Simulation summary

Calculations on monoclinic Sr2AlGeP in P21/m, no. 11 (temp. 300 K) with r2SCAN+rVV10 yield a median speed (heat carriers along the worst direction) of 1.4 km/s and a median lifetime (heat carriers along the worst direction) of 15 ps.
With DFT-r2SCAN, we obtain for Ba2MgGa2P4 in C2/m (at 300 K) a median speed (heat carriers along the best direction) of 1.8 km/s and a median lifetime (heat carriers along the best direction) of 4.6 ps.
With r2SCAN+U, we obtain for CrCl2 in Pnnm (at 300 K) a median speed (heat carriers along the best direction) of 2.6 km/s and a median lifetime (heat carriers along the best direction) of 2.2 ps.
With DFT-r2SCAN, we obtain for alpha-GaO(OH) in Pnma, no. 62 (temp. 300 K) a median speed (heat carriers along the worst direction) of 2.8 km/s and a median lifetime (heat carriers along the worst direction) of 13 ps.
With r2SCAN+rVV10, we obtain for tetragonal copper molybdenum selenide (Cu2MoSe4) in P-42m, no. 111 (temp. 600 K) a median speed (heat carriers along the best direction) of 1.6 km/s and a median lifetime (heat carriers along the best direction) of 9.4 ps.
Calculations on Cs2AgNbSe4 in Fddd (at 300 K) with r2SCAN+rVV10 yield a median speed (heat carriers along the worst direction) of 0.74 km/s and a median lifetime (heat carriers along the worst direction) of 17 ps.
With DFT-r2SCAN, we obtain for orthorhombic rubidium lithium hafnium sulfide (RbLiHfS3) in Cmcm, no. 63 (temp. 600 K) a median speed (heat carriers along the worst direction) of 1.6 km/s and a median lifetime (heat carriers along the worst direction) of 11 ps.
Calculations on hexagonal magnesium cobalt oxide (Mg2Co3O8) in P63mc, no. 186 (temp. 600 K) with r2SCAN+U yield a median speed (heat carriers along the worst direction) of 2.7 km/s and a median lifetime (heat carriers along the worst direction) of 8.1 ps.